DFT results

Compound; Symmetry; Theory; Remark; Result; experiment
α-Ca3N2; -; HSE06; -; calculated band gap 2.08 eV; band gap 1.55 eV (α, anti-bixbyite)
ordered Ba0.2Sr0.8O; No. 166; r²SCAN+rVV10; -; bulk modulus 92 GPa; -
TiHf2N; No. 194; r²SCAN+rVV10; -; formation energy -1.00 eV/atom; -
ZrSnO4; Cmmm; a search for hops corrected in HSE06 (with a learned potential, which alone relaxed some or all structures); here with no correction for the supercell's size; migration barrier for O by vacancies in all three directions, by HSE06 1.47 eV; -